Calculated properties

1. one Nb atom on free-standing monolayer 1H-WS2 with a vacancy of one W and all its six S neighbours: RPBE on r²SCAN+rVV10 geometries (remark: not checked against measurements; the empty opening is metastable; leaving the opening costs more) barrier to pass through the sheet from where it lands 0.36 eV
2. gas-phase dissociative ionization e⁻ + Mg(EtCp)(NH2) → Mg(EtCp)⁺ + NH2 + 2 e⁻: B2GP-PLYP-D3(BJ)//ωB97X-D3(BJ) (remark: not checked against measurements) thermochemical threshold energy at 0 K 9.98 eV
3. (111) face of β-PbF2, ligand transfer F* + SiCl2(CH3)2 → Cl* + SiFCl(CH3)2, which hands Cl to a top Pb atom (originally bonded to 7 F), 1.35 nm² slab cell: rev-vdW-DF2//r²SCAN+rVV10 (remark: r2SCAN+rVV10 missed its lab check on barriers; a barrierless path may exist; a lower path may exist) activation barrier (from the start of the path) 0.28 eV, transition-state energy (relative to the separated reactants) -0.04 eV
4. (001) face of bare monoclinic HfO2, ordered monolayer of the phosphonic acid C11H26NO3P (R-PO(OH)2 → RPO3H* + H*, R = 11-aminoundecyl, H* on a surface anion), Γ = 3.79 molecules nm⁻², 1/cell: rev-vdW-DF2 (remark: this kind of calculation missed its lab check; such tilts were far too large) tilt of the tails from the surface normal 49 degrees
5. WF6/a-Si3N4 (4.3 F nm⁻², 4.3 NH nm⁻²), associative (non-dissociative) adsorption at 0.86 nm⁻²: r²SCAN+rVV10 (remark: one small patch, and a learned potential made the glass; the surface is metastable, as it has a lower form; at best metastable, as a reacted form is lower in r2SCAN+rVV10) net Bader charge on the adsorbate -0.26 e, vacuum level shift on adsorption 1.08 eV
6. free-standing GeO2(001) (α-PbO2-type parent phase, Pbcn, No. 60, thickness of 6 cation layers), indices in the a, b, c = 4.3, 5.3, 4.8 Å setting, adsorbate-free: one-shot HSE06 on r²SCAN+rVV10 orbitals and geometries (remark: not checked against measurements; the k-mesh can miss a band edge) electron affinity (from the bulk band edge, mean of both faces) 5.98 eV
7. Si2N2O (space group Cmc21), interstitial B, in the lowest form on its migration path: DFT-PBEsol (remark: a rival form or path lies close; not checked against measurements) lowest principal value of the elastic dipole (positive if it expands the crystal) (charge +3, Fermi level at the valence band top) -20.2 eV, middle principal value of the elastic dipole (positive if it expands the crystal) (charge +3, Fermi level at the valence band top) -3.3 eV, highest principal value of the elastic dipole (positive if it expands the crystal) (charge +3, Fermi level at the valence band top) -0.6 eV
8. hydroxylated (001) face of anatase-phase TiO2 bearing 4.7 terminal OH groups per square nanometer, C atom (bonded to 2 H and 2 C) of intact adsorbed Si(nPr)(OMe)3, at a coverage of 0.78/nm²: HSE06 ΔSCF on r²SCAN+rVV10 geometries (remark: not checked against measurements; the real surface's full reconstruction is left out) core-level C 1s binding-energy shift (relative to C bonded to 2 H and 2 C in gaseous Si(nPr)(OMe)3) -0.52 eV
9. CH3CH2OH(ads) → CH3CH2O(ads) + H(ads) on Ru(0001) at a CH2CHCHCH2 precoverage of 2.0 nm⁻², slab cell with a surface area of 1.02 nm²: rev-vdW-DF2 (remark: this method missed its lab check on clean surfaces' barriers) activation barrier from the adsorbed reactant 0.53 eV, reverse activation barrier from the separately adsorbed products 1.24 eV
10. [VO(H2PO4)(H3PO4)(OH)(H2O)2]+ in aqueous media, distorted octahedral, singlet, ligand bound by 2 phosphoryl O, protonated at phosphoryl O ×5; ligand, in any protonation state: phosphate: ωB97M-V/SMD//B3LYP-D4 with no outer waters lowest Wiberg bond order from V to the ligand's phosphoryl O 0.50, highest Wiberg bond order from V to the ligand's phosphoryl O 0.55, Wiberg bond order from V to oxo 2.22, Wiberg bond order from V to hydroxide 1.08, lowest Wiberg bond order from V to water 0.10, highest Wiberg bond order from V to water 0.33
11. β-ZrF4(100) with one added ZrF4 unit, added Zr atom (originally bonded to 6 F) carrying 3 dmae (the surface has 3 F fewer; dmae = 2-dimethylaminoethoxide), 1.54 nm² cell: r²SCAN+rVV10 Bader charge of the Zr atom 2.69 e, total Bader charge of the ligands -1.42 e, outward displacement of the Zr atom 1.00 Å, length of the Zr atom's shortest bond to the surface 2.13 Å, number of the Zr atom's remaining bonds to the surface 2
12. amorphous InGaZnO4 with 6.9 OH per nm², gain peak (mostly the O-H stretch of OH bonded to Ga and In) in the infrared difference spectrum (after less before, reacting groups only, field normal to the surface, 20 cm-1 line width) of the step O-SiH2(NHtBu)* + H2O → O-SiH2(OH)* + tBuNH2 (earlier: SiH2(NHtBu)2 binds at O-H and loses NHtBu as tBuNH2), 1.2 nm² cell: r²SCAN+rVV10 (remark: not checked against measurements; one small patch, and a learned potential made the glass; the product may have lower forms) infrared intensity gained (per cell, as that of one line of the same height) 16 km/mol
13. 4H-SiC, titanium atom occupying a silicon lattice site paired with a fluorine atom occupying a carbon lattice site (Ti_Si–F_C), 4H polytype, charge 0, spin 1/2, on the hexagonal site of Si and the quasi-cubic site of C, about Cs symmetry, nucleus: Si with 3 C at 1.86 to 1.93 Å, 2.88 Å from the atom with the most spin, mean of 2 alike: PBEsol on HSE06 geometries net spin on the atom (in its Voronoi cell) 0.102 electrons
14. the gas-phase oxidative addition CoCl2 + N2H4 → Co(NH2)2Cl2: r²SCAN-D4 on a saddle from the learned potential OrbMol-v2 (remark: not checked against measurements; DFT didn't confirm this saddle) transition-state electronic energy relative to the separated reactants (quartet path, step 2 of 2) -7.0 kJ/mol, transition-state electronic energy relative to the separated reactants (sextet path) 290.4 kJ/mol
15. bare TiN(100), F atom (in F5W; bonded to W) of the adsorbed product of the step WF6 → WF5* + F*, coverage 0.86 per nm²: RPBE ΔSCF on r²SCAN+rVV10 geometries (remark: its lab check passed, but had no case like this; the program warned about the relaxation's electronic state; the product may have lower forms) core-level F 1s binding energy (from the Fermi level, calibrated to one measured line) 684.16 eV
16. SiO2(101) (α-cristobalite, 4.9 single silanols/nm²), band of the Si-O stretch of OH bonded to Hf and Si (one mode per cell) at the reacting site before the step O-HfCl3* + MeOH → O-HfCl2(OMe)* + HCl (earlier: HfCl4 binds at O-H and loses Cl as HCl), 1.6 nm² per periodic cell: r²SCAN+rVV10 (remark: such values missed their lab check in r2SCAN+rVV10; less sure, as it couples to atoms that were held) harmonic wavenumber 830 cm-1, harmonic wavenumber with D in place of H 808 cm-1
17. H/GaAs(110) with 5.9 H atoms nm⁻² adsorbed on the originally clean surface, 1.35 nm² slab cell: r²SCAN+rVV10 (remark: from a provisional projection) mean ICOHP of the intact back bonds to Ga before the modification (surface As bonded to 1 H of the added atoms) -5.25 eV, mean ICOHP of the intact back bonds to Ga after the modification (surface As bonded to 1 H of the added atoms) -4.91 eV
18. single Fe atom adsorbed on Cu(110): transition-state theory on r²SCAN+rVV10 (remark: this method missed its lab check on barriers; the adatom is metastable, as it's lower once it enters or rearranges the surface) rate per path of hopping in the easiest direction (25 °C) 490000 s⁻¹, rate per path of hopping in the easiest direction (100 °C) 1.1e+07 s⁻¹, rate per path of hopping in the easiest direction (250 °C) 4.1e+08 s⁻¹, rate per path of hopping in the easiest direction (400 °C) 3e+09 s⁻¹
19. decomposition of surface-bound CH3C(CH)(O)O to surface-bound CH3C(C)(O)O and hydrogen adatom on Ir(100): RPBE//rev-vdW-DF2 (remark: not checked against measurements) reaction energy (each species adsorbed separately) 0.03 eV
20. Rh2Si (space group Pnma), Co2Si prototype, b < a < c setting, pure shear stress on (010) along [001], other strains free to relax: DFT-r2SCAN (remark: this method missed its lab check; the functionals may not fail in the same way) ideal shear strength (first peak of the true stress) 9.84 GPa, ratio of the ideal strength to the shear modulus 0.102
21. amorphous In-Ga-Zn oxide (In:Ga:Zn = 1:1:2), hydroxyl's O at interstitial H (charge +1): LAK ΔSCF on r²SCAN geometries (remark: a learned potential made the glass; some sites include a lasting rearrangement of the glass) scatter (1σ) of the core-level O 1s binding-energy shift (over 34 sites) 0.41 eV
22. solution-phase reaction Si(OH)(CH3)2(OSiH3) + H2O2 → Si(OH)(CH3)2(OOH) + SiH3(OH) (solvent: water), un-ionized molecules at 1 M in pure water, without explicit solvation: LC-ωPBE-D3(BJ)/SMD//B3LYP-D4 (remark: checked against only a few measurements) Gibbs energy of reaction at 25 °C 26.8 kJ/mol
23. the aqueous cleavage of the Si-O bond of Si(OH)3-OSn(OH)3 (a cluster model of a silicate of Sn) by OH⁻, 3 further explicit waters, etchant at 1 mol/L, associative path: ωB97M-V/SMD//B3LYP-D4 (remark: this method missed its lab check; includes the metal's uptake of water; the metal may hold too few waters; forms with a further bridge, which can be much lower, were left out) Gibbs energy of the reactant complex relative to the separated reactants (25 °C) -102.9 kJ/mol, Gibbs energy of the first transition state relative to the separated reactants (Si-O forms and H transfer, 25 °C) -30.7 kJ/mol, Gibbs energy of the intermediate relative to the separated reactants (adduct, 25 °C) -58.0 kJ/mol, Gibbs energy of the second transition state relative to the separated reactants (Si-O breaks, 25 °C) -48.4 kJ/mol, Gibbs energy of the product complex relative to the separated reactants (25 °C) -89.3 kJ/mol
24. reaction SiH4* + F* → SiH3* + HF* on Si-terminated tetragonal MoSi2(112) precovered with 9.7 F per nm², slab cell with a surface area of 1.24 nm²: r²SCAN+rVV10//rev-vdW-DF2 (remark: the same calculation in rev-vdW-DF2 missed its lab check on clean surfaces' barriers; the surface itself rearranges; the layer rearranges into a higher form than its reference, and a lower one may exist; may include a further rebuilding of the surface) activation barrier from the separately adsorbed reactants 2.42 eV, reverse activation barrier from the separately adsorbed products 1.77 eV, energy of the transition state less that on the clean surface, both relative to the gas 1.29 eV